First-principles data

[a search for hops corrected in HSE06 (with a learned potential, which alone relaxed some or all structures)] alpha-aluminum trifluoride, ion: F, by: vacancy, directions: 1: F vacancy migration barrier along the lowest-energy path (HSE06) = 0.59 eV